crystal, space group, theory, result
NaNi(SO4)F, "C2/c, #15", r2SCAN+U, single-crystal elastic constant C44 21.6 GPa; single-crystal elastic constant C55 44.9 GPa; single-crystal elastic constant C66 29.8 GPa; single-crystal elastic constant C15 13.7 GPa; single-crystal elastic constant C25 -3.6 GPa; single-crystal elastic constant C35 -9.0 GPa
CaMg2(SO4)3, "P6_3/m, #176", r²SCAN, single-crystal elastic constant C11 73.5 GPa; single-crystal elastic constant C12 -10.4 GPa; single-crystal elastic constant C13 36.0 GPa; single-crystal elastic constant C33 146 GPa; single-crystal elastic constant C44 41.4 GPa